Calculated properties

m-zirconium(IV) oxide, C-on-O substitution complexed with a C-on-O substitution, charge state -2, at two O sites coordinated by 4 Zr at 2.15–2.27 Å and 3 Zr at 2.05–2.16 Å, respectively | r2SCAN | Bader charge of one Zr atom 2.0 Å from the defect center (lower value of the 2 types at that distance) 2.37 e | Bader charge on a single Zr atom at 2.0 Å from the defect centre, the higher of 2 distinct values there 2.43 e | Q_Zr (Bader, single atom at r = 2.4 Å from the defect centre) 2.53 e | Q_O (Bader, single atom at r = 2.7 Å from the defect centre) -1.34 e | Q_O (Bader, single atom at r = 2.8 Å from the defect centre) -1.36 e | Q_Zr (Bader, single atom at r = 2.9 Å from the defect centre) 2.41 e
underdense amorphous InGaZnO<sub>4</sub> of density 5.24 g/cm³, O atom (bonded to 1 In and 3 Zn; 2.90 Å from the defect) at an O vacancy holding one H (charge -1; as H on metal; the missing O was bonded to 1 In, 1 Ga and 1 Zn; nearest metals Ga at 1.7 Å, Zn at 1.9 Å, Zn at 2.9 Å, In at 3.2 Å and In at 3.6 Å) | r2SCAN (remark: not checked against measurements; a learned potential made the glass; it may ionize in a larger cell; metals trap two of the electrons, and in HSE06 such forms are almost never as stable as charge +1; without the cell's charged background, about 0.2 eV higher per unit of positive charge; with the core hole its sign may differ) | O 1s binding energy shift in the initial-state approximation, relative to the O mean in the pristine film 0.36 eV | initial-state ΔBE(O 1s) vs. the same atom without the defect 0.10 eV
one Ag atom on a free-standing trigonal-prismatic (1H) MoSe<sub>2</sub> monolayer missing one Se atom from its upper face, as adsorbed, incident from above, supercell with 80 atoms in the sheet | HSE06+rVV10 on r2SCAN+rVV10 geometries | E<sub>HOMO</sub> − E<sub>vac</sub> (atom side) -5.15 eV | bottom empty electronic level, measured from the vacuum level on the side where the atom sits -4.22 eV
aluminium arsenide, interstitial Si, defect charge +2, concentration 1e20 cm⁻³, carrier-phonon scattering not included | PBEsol (partly with r2SCAN force constants) + T-matrix and Boltzmann transport (remark: the same calculation in r2SCAN missed its lab check on dopants that give free carriers; the defect's scattering is probably a little low) | mean phonon-defect scattering rate τ⁻¹ at a frequency of 0.5 THz 0.040 ns⁻¹ | mean phonon-defect scattering rate τ⁻¹ at a frequency of 1 THz 1.1 ns⁻¹ | mean phonon-defect scattering rate τ⁻¹ at a frequency of 1.5 THz 34 ns⁻¹ | mean phonon-defect scattering rate τ⁻¹ at a frequency of 2 THz 120 ns⁻¹ | mean phonon-defect scattering rate τ⁻¹ at a frequency of 3 THz 83 ns⁻¹ | mean phonon-defect scattering rate τ⁻¹ at a frequency of 4 THz 89 ns⁻¹